Relaxed structures from a DFT study of these cases:
- a 2-atom Mg cluster on bare InP(110)
- a single Mg adatom on bare InP(110)
- a 3-atom Mg cluster on bare InP(110)
- a 4-atom Mg cluster on bare InP(110)
- a 5-atom Mg cluster on bare InP(110)
- a 6-atom Mg cluster on bare InP(110)

They can include metastable forms and reference structures, such as a clean host or a free molecule. Learned potentials proposed many of the starting structures, and made any amorphous part.

A slab (In30Mg6P30), relaxed in rev-vdW-DF2 with the first 24 atoms held:
66
Lattice="12.4857 0 0 0 11.7716 0 0 0 27.3" pbc="T T F"
P 2.081 1.657 2.001
P 6.243 1.657 2.001
P 10.405 1.657 2.001
P 2.081 7.543 2.001
P 6.243 7.543 2.001
P 10.405 7.543 2.001
In 0 0.414 2.651
In 4.162 0.414 2.651
In 8.324 0.414 2.651
In 0 6.3 2.651
In 4.162 6.3 2.651
In 8.324 6.3 2.651
In 2.081 2.927 4.232
In 6.243 2.927 4.232
In 10.405 2.927 4.232
In 2.081 8.813 4.232
In 6.243 8.813 4.232
In 10.405 8.813 4.232
P 0 4.406 4.312
P 4.162 4.406 4.312
P 8.324 4.406 4.312
P 0 10.292 4.312
P 4.162 10.292 4.312
P 8.324 10.292 4.312
P 2.054 1.437 6.344
In 4.195 0.048 6.378
P 6.294 1.51 6.422
In 4.173 5.906 6.423
P 2.062 7.369 6.379
P 6.277 7.366 6.378
P 10.385 7.378 6.402
P 10.391 1.531 6.455
In 8.339 5.821 6.49
In 12.454 5.865 6.455
In 8.363 11.726 6.463
In 12.424 11.733 6.47
In 2.051 2.963 8.362
P 4.197 10.29 8.409
In 6.253 3.03 8.496
P 4.129 4.469 8.511
In 6.251 8.717 8.547
In 2.089 8.787 8.504
In 10.401 2.963 8.634
P 0.001 4.461 8.569
P 8.358 10.227 8.592
P 12.447 10.272 8.621
P 8.34 4.539 8.704
In 10.417 8.606 8.657
In 8.433 0.369 10.265
In 4.18 0.046 10.466
P 2.087 1.611 10.582
In 12.374 0.133 10.704
P 6.222 1.599 10.773
In 4.206 5.779 10.794
P 2.143 7.571 10.795
P 6.146 7.565 10.821
P 10.57 7.322 10.923
P 10.408 1.738 10.954
In 0.107 5.585 10.975
In 8.27 5.894 11.098
Mg 0.029 8.968 11.324
Mg 4.166 9.035 11.308
Mg 2.219 3.808 11.879
Mg 6.343 3.895 11.965
Mg 2.129 11.339 12.483
Mg 4.326 1.666 13.197

A slab (In30Mg6P30, net moment 2 μB), relaxed in PBEsol with the first 24 atoms held:
66
Lattice="12.4857 0 0 0 11.7716 0 0 0 27.3" pbc="T T F"
P 2.081 1.657 2.001
P 6.243 1.657 2.001
P 10.405 1.657 2.001
P 2.081 7.543 2.001
P 6.243 7.543 2.001
P 10.405 7.543 2.001
In 0 0.414 2.651
In 4.162 0.414 2.651
In 8.324 0.414 2.651
In 0 6.3 2.651
In 4.162 6.3 2.651
In 8.324 6.3 2.651
In 2.081 2.927 4.232
In 6.243 2.927 4.232
In 10.405 2.927 4.232
In 2.081 8.813 4.232
In 6.243 8.813 4.232
In 10.405 8.813 4.232
P 0 4.406 4.312
P 4.162 4.406 4.312
P 8.324 4.406 4.312
P 0 10.292 4.312
P 4.162 10.292 4.312
P 8.324 10.292 4.312
P 2.081 1.455 6.335
P 2.081 7.344 6.33
In 4.192 0.027 6.374
In 12.456 0.025 6.376
P 6.271 1.522 6.407
P 10.377 1.521 6.406
In 4.183 5.896 6.39
In 8.324 5.855 6.431
In 12.465 5.896 6.389
P 6.27 7.38 6.373
P 10.378 7.381 6.373
In 8.323 11.758 6.425
In 2.08 2.938 8.388
In 2.08 8.734 8.438
P 0.022 10.287 8.422
P 4.141 10.284 8.414
In 6.171 2.976 8.525
In 10.476 2.976 8.524
P 0.041 4.461 8.453
P 4.12 4.461 8.454
In 6.21 8.796 8.494
In 10.438 8.799 8.493
P 8.323 4.462 8.605
P 8.323 10.319 8.575
In 8.322 0.514 10.218
In 8.324 6.422 10.27
P 2.08 1.613 10.613
In 4.2 11.734 10.553
In 12.446 11.734 10.564
P 2.08 7.424 10.683
P 6.06 7.47 10.716
P 10.586 7.475 10.715
P 6.118 1.663 10.766
P 10.525 1.664 10.765
In 0.003 5.627 10.788
In 4.156 5.623 10.792
Mg 0.132 8.976 11.273
Mg 4.03 8.975 11.273
Mg 0.096 2.998 11.9
Mg 4.056 2.993 11.903
Mg 2.087 11.394 12.612
Mg 2.072 2.209 14.063

A slab (In30Mg6P30, net moment 2 μB), relaxed in rev-vdW-DF2 with the first 24 atoms held:
66
Lattice="12.4857 0 0 0 11.7716 0 0 0 27.3" pbc="T T F"
P 2.081 1.657 2.001
P 6.243 1.657 2.001
P 10.405 1.657 2.001
P 2.081 7.543 2.001
P 6.243 7.543 2.001
P 10.405 7.543 2.001
In 0 0.414 2.651
In 4.162 0.414 2.651
In 8.324 0.414 2.651
In 0 6.3 2.651
In 4.162 6.3 2.651
In 8.324 6.3 2.651
In 2.081 2.927 4.232
In 6.243 2.927 4.232
In 10.405 2.927 4.232
In 2.081 8.813 4.232
In 6.243 8.813 4.232
In 10.405 8.813 4.232
P 0 4.406 4.312
P 4.162 4.406 4.312
P 8.324 4.406 4.312
P 0 10.292 4.312
P 4.162 10.292 4.312
P 8.324 10.292 4.312
In 4.187 0.011 6.416
In 12.461 0.011 6.416
P 2.081 1.469 6.375
P 6.268 1.525 6.44
P 10.379 1.525 6.44
In 4.179 5.875 6.434
In 12.469 5.875 6.434
P 2.081 7.351 6.366
P 6.266 7.385 6.408
P 10.382 7.384 6.407
In 8.323 5.844 6.471
In 8.324 11.747 6.465
In 2.081 2.913 8.483
P 0.046 4.468 8.538
P 4.115 4.468 8.538
In 2.081 8.713 8.517
P 0.033 10.296 8.492
P 4.129 10.295 8.492
In 6.165 2.958 8.595
In 10.482 2.959 8.595
In 6.196 8.785 8.562
In 10.451 8.785 8.561
P 8.324 10.312 8.64
P 8.323 4.456 8.673
In 8.325 0.454 10.375
In 8.323 6.387 10.406
In 4.189 11.707 10.681
In 12.459 11.71 10.68
P 2.083 1.64 10.777
P 2.08 7.437 10.803
P 6.057 7.484 10.821
P 10.588 7.487 10.821
P 6.119 1.656 10.869
P 10.53 1.661 10.871
In 4.165 5.597 10.923
In 12.478 5.599 10.923
Mg 0.124 8.959 11.48
Mg 4.036 8.959 11.483
Mg 0.06 2.985 12.094
Mg 4.113 2.985 12.097
Mg 2.08 11.348 12.794
Mg 2.086 2.202 14.248
